First-principles data

| crystal | symmetry | theory | result |
|---|---|---|---|
| orthorhombic TbPdGe2 | Immm | DFT-r2SCAN | σ_abs/V for a small spherical nanoparticle in water at λ = 400–700 nm 15 μm²/μm³; σ_abs/V for a small spherical nanoparticle in water at λ = 700–1350 nm 5.7 μm²/μm³ |
| tetragonal Ba2Au4SnGe3 | P-4m2 | DFT-r2SCAN | formation enthalpy -0.5 eV atom⁻¹ |
| rhombohedral Y2Ir5B2 | R-3m | DFT-r2SCAN | maximum ρλ over the transport axes 41.7 ×10⁻¹⁶ Ω m² |
| tetragonal Sc4ZrGa5 | P4/mmm | DFT-r2SCAN | L* 76; color coordinate a* 0.00; yellowness (b*) -1; CIELAB chroma 1 |
| monoclinic Y3Cu2In4 | C2/m | DFT-r2SCAN | number of 5p electrons per indium atom in filled states 2.4; occupied In 5p band center relative to the Fermi level -2.52 eV |
| monoclinic Sc8ZnGa2 | C2/m | DFT-r2SCAN | elastic constant C44 56.8 GPa; elastic constant C55 19.2 GPa; elastic constant C66 45.6 GPa; elastic constant C15 -6.2 GPa; elastic constant C25 0.7 GPa; elastic constant C35 -0.8 GPa |
| TiCoPdZn | P4mm | DFT-r2SCAN | mean atoms-in-molecules (AIM) basin volume for Ti 9.6 Å3; mean atoms-in-molecules (AIM) basin volume for Co 14.6 Å3; mean atoms-in-molecules (AIM) basin volume for Pd 18.3 Å3; mean atoms-in-molecules (AIM) basin volume for Zn 12.2 Å3 |
| monoclinic La2RuGe | P21/m | DFT-r2SCAN | L* 77; color coordinate a* 1; yellowness (b*) 0.00; CIELAB chroma 1 |
| orthorhombic CaAl4Se7 | Pmn21 | r2SCAN+rVV10 | bulk elastic modulus 23 GPa |
| triclinic CsHIF7 | P-1 | DFT-r2SCAN | electron effective mass 7.70 mₑ |
| orthorhombic BaYAuTe2S | Cmcm | DFT-HSE06 | calculated direct gap Eg^dir 1.69 eV; calculated fundamental gap including spin–orbit effects 1.22 eV; calculated lowest direct bandgap including spin-orbit interaction 1.58 eV |
| orthorhombic Rb2LaNb2O7 | Cmcm | DFT-r2SCAN | L* 34; color coordinate a* -1; yellowness (b*) -9; CIELAB chroma 9 |